Calculated properties

r²SCAN run on Ge (P43212), neutral Ge vacancy (site 1 of 2), 24-atom cell, from the pure elements (remark: doubtful: it includes the strain energy of another functional's geometry) finished: defect formation enthalpy ΔHf = 2.54 eV